First-principles data

| Crystal | Space group | Case | Functional | Remark | Result |
|---|---|---|---|---|---|
| germanium(II) sulfide | P6_3/mmc | - | r2SCAN meta-GGA | - | N(E) within ~0.4 eV of EF 0.095 states/eV per atom |
| FNaNb4O5 | P4/mmm | - | WC | - | N(E) within ~0.4 eV of EF 0.239 states/eV per atom |
| HfNb3S8 | I-42m | on the lattice of HfZr3S8 | DFT (PBE) | doubtful | N(E) within ~0.4 eV of EF 0.797 states/eV per atom |
| NbSSe | P-6m2 | uniaxial [0001] strain of +3% | GFN1-xTB (tight binding) | - | N(E) within ~0.4 eV of EF 1.044 states/eV per atom; total energy per atom referenced to zero strain 7.048 meV atom⁻¹; tension-positive uniaxial stress 4.486 GPa |
| Al2In5N5Sb2 | R3m | - | r2SCAN meta-GGA | - | N(E) within ~0.4 eV of EF 0.166 states/eV per atom |
| MoN6Nb5 | P-6m2 | (0001) biaxial strain, ε = -3% | DFT-LDA | - | N(E) within ~0.4 eV of EF 0.263 states/eV per atom; total energy per atom referenced to zero strain 46.96 meV atom⁻¹; mean in-plane stress (negative in compression) -25.17 GPa |
| Cu3O2Se | P-6m2 | at p = 5 GPa | revPBE | - | N(E) within ~0.4 eV of EF 0.506 states/eV per atom |
| VNbO4 | P-421m | spins ferromagnetic | AM05 | - | N(E) within ~0.4 eV of EF 0.405 states/eV per atom; spin polarization near the Fermi level 82.45 %; max. atomic spin moment ms 1.329 Bohr magnetons |